[PET-MAD, on structures that it relaxed and DFT didn't] (131)-oriented Ti5ZrN6 surface (C2/m) (remark: on (131), O next to Zr, H to N): energy of H2O's fragments side by side by a learned potential, which relaxed the structures = -0.86 eV
[PET-MAD, on structures that it relaxed and DFT didn't] (121)-oriented perovskite VYO3 surface (Pnma) (remark: on (121), O next to V and Y, H to O): energy of H2O's fragments side by side by a learned potential, which relaxed the structures = -0.94 eV
[PET-MAD, on structures that it relaxed and DFT didn't] rock-salt ZrN (Fm-3m), (100) surface (remark: on (100), O next to Zr, H to N): energy of H2O's fragments side by side by a learned potential, which relaxed the structures = -0.63 eV
[PET-MAD, on structures that it relaxed and DFT didn't] (100)-oriented spinel cadmium indate surface (Fd-3m) (remark: on (100), O next to Cd and In, H to O): energy of H2O's fragments side by side by a learned potential, which relaxed the structures = -1.39 eV